Simulation summary

Amm2 La$_{4}$O$_{4}$Se$_{3}$(100) on a Pa-3 PtAs$_{2}$(100) substrate / r²SCAN+rVV10 / work of separation 0.583 J/m² / shortest distance across 1.88 Å / interface dipole -2.14 eV
Fm-3m LiF(100) on a R-3m B$_{6}$O(10-11) substrate / r²SCAN+rVV10 / work of separation 1.22 J/m² / shortest distance across 1.43 Å / interface dipole -2.61 eV
I4/m XeIF$_{7}$(001) on a Fm-3m SrO(100) substrate / r²SCAN+rVV10 / work of separation 0.221 J/m² / shortest distance across 2.72 Å / interface dipole 2.56 eV
P6$_{3}$/mmc Ti(0001) on a C2/c Lu$_{2}$SiO$_{5}$(11-1) substrate, lattice match 2 / r²SCAN+rVV10 (remark: this method failed a lab check: work of separation) / work of separation 1.95 J/m²
Pmn2$_{1}$ Ag$_{3}$PS$_{4}$(010) on an I-42d CuAlS$_{2}$(101) substrate / r²SCAN+rVV10 / work of separation 0.392 J/m² / shortest distance across 2.37 Å / interface dipole -0.318 eV
P4/nmm SrHBr(001) on a Fd-3m Si(100) substrate / r²SCAN+rVV10 / work of separation 0.453 J/m² / shortest distance across 2.60 Å / interface dipole -0.707 eV
F-43m GaN(110) on a P2$_{1}$3 RuSi(110) substrate / r²SCAN+rVV10 / work of separation 2.77 J/m² / shortest distance across 1.73 Å / interface dipole -1.25 eV
F-43m GaAs(110) on a R3m BaTiO$_{3}$(11-20) substrate / r²SCAN+rVV10 / work of separation 1.15 J/m² / shortest distance across 1.97 Å / interface dipole 1.70 eV
Fd-3m Ge(111) on a Pnma BiCuS$_{2}$(100) substrate, lattice match 2 / r²SCAN+rVV10 / work of separation 1.62 J/m² / shortest distance across 2.26 Å / interface dipole 0.877 eV
I4/mmm La$_{2}$BiO$_{2}$(101) on a Cmcm CaPtO$_{3}$(010) substrate / r²SCAN+rVV10 (remark: this method failed a lab check: work of separation) / work of separation 3.14 J/m²
R-3m RbSmO$_{2}$(0001) on a P6$_{3}$/mmc GaS(0001) substrate / r²SCAN+rVV10 / work of separation 0.253 J/m² / shortest distance across 3.61 Å / interface dipole -2.34 eV
P6/mmm YGa$_{2}$(10-11) on a Pm-3m SrMg(100) substrate, lattice match 3 / r²SCAN+rVV10 / work of separation 1.62 J/m² / shortest distance across 2.59 Å / contact potential 0.745 eV
I4/mmm Ba$_{2}$ZrO$_{4}$(001) on a Fm-3m PbTe(100) substrate / r²SCAN+rVV10 / work of separation 0.505 J/m² / shortest distance across 2.24 Å / interface dipole -1.63 eV
Pnma Sb$_{2}$S$_{3}$(100) on a P2$_{1}$/c Sr$_{2}$B$_{2}$O$_{5}$(001) substrate / r²SCAN+rVV10 / work of separation 0.408 J/m² / shortest distance across 2.22 Å / interface dipole 1.03 eV
Im-3m Na(110) on a Pnnm NiSb$_{2}$(010) substrate / r²SCAN+rVV10 / work of separation 1.34 J/m² / shortest distance across 2.70 Å / contact potential -1.79 eV
Pm-3m TmAu(110) on Ibam SiS2(110), fit 2 / r²SCAN+rVV10 (remark: this method failed a lab check: work of separation) / work of separation 0.571 J/m²
P6$_{3}$mc GaN(11-20) on a R-3m Ba$_{3}$As$_{2}$O$_{8}$(0001) substrate / r²SCAN+rVV10 / work of separation 0.607 J/m² / shortest distance across 2.07 Å / interface dipole 2.85 eV
I4/mmm In(110) on Pm-3m TiIr3(100) / r²SCAN+rVV10 / work of separation 3.39 J/m² / shortest distance across 2.70 Å / contact potential -1.09 eV
P2$_{1}$/c La$_{2}$Si$_{2}$O$_{7}$(011) on a P-4m2 AlGaAs$_{2}$(112) [zincblende (110)] substrate / r²SCAN+rVV10 / work of separation 0.822 J/m² / shortest distance across 1.80 Å / interface dipole -1.16 eV
I4/mmm WSi$_{2}$(001) on a R-3m LiPb(10-11) substrate / r²SCAN+rVV10 / work of separation 1.64 J/m² / shortest distance across 2.70 Å / contact potential 0.561 eV
I-42d CuInSe$_{2}$(103) on an I-42d AgInSe$_{2}$(101) substrate / r²SCAN+rVV10 / work of separation 0.690 J/m² / shortest distance across 2.42 Å / interface dipole 0.239 eV
R-3 ZnGeO$_{3}$(0001) on a P6$_{3}$/mmc MoSe$_{2}$(0001) substrate / r²SCAN+rVV10 / work of separation 0.472 J/m² / shortest distance across 2.79 Å / interface dipole 0.468 eV
Cmcm ZrTe$_{5}$(021) on a C2/c SrGa$_{4}$O$_{7}$(001) substrate / r²SCAN+rVV10 (remark: this method failed a lab check: work of separation) / work of separation 0.367 J/m²
P-6m2 NbN(10-10) on a R-3m B$_{6}$As(10-11) substrate / r²SCAN+rVV10 (remark: this method failed a lab check: work of separation) / work of separation 1.82 J/m²
R-3 CrBr$_{3}$(0001) on a P6$_{3}$/mmc WSe$_{2}$(0001) substrate / r²SCAN+rVV10 / work of separation 0.247 J/m² / shortest distance across 3.62 Å / interface dipole 0.241 eV
I-42m Cu2ZnGeS4(110)/Fm-3m Xe(110) interface / r²SCAN+rVV10 / work of separation 0.195 J/m² / shortest distance across 3.10 Å / interface dipole 0.597 eV
P2$_{1}$3 RuGe(110) on a Pnma ScAlO$_{3}$(100) substrate / r²SCAN+rVV10 / work of separation 1.13 J/m² / shortest distance across 2.00 Å / interface dipole 0.821 eV
P6/mmm TaB$_{2}$(10-12) on an Im-3m Mo(100) substrate / r²SCAN+rVV10 / work of separation 5.77 J/m² / shortest distance across 2.33 Å / contact potential 0.207 eV
P6$_{3}$/mmc Co(10-10) on a Cmcm BaCu$_{4}$S$_{3}$(010) substrate / r²SCAN+rVV10 (remark: this method failed a lab check: work of separation) / work of separation 1.66 J/m²
F-43m TiNiSn(110) on an Imma Zn$_{2}$SnO$_{4}$(010) [spinel (110)] substrate / r²SCAN+rVV10 / work of separation 3.35 J/m² / shortest distance across 1.82 Å / interface dipole 0.182 eV
Pm-3m TmIn$_{3}$(111) on a P6$_{3}$/mmc Ta$_{3}$AlC$_{2}$(0001) substrate / r²SCAN+rVV10 / work of separation 3.81 J/m² / shortest distance across 3.00 Å / contact potential -0.899 eV
Immm Nb$_{3}$B$_{4}$(001) on a Fm-3m Al(111) substrate, lattice match 3 / r²SCAN+rVV10 / work of separation 3.58 J/m² / shortest distance across 2.51 Å / contact potential -0.0224 eV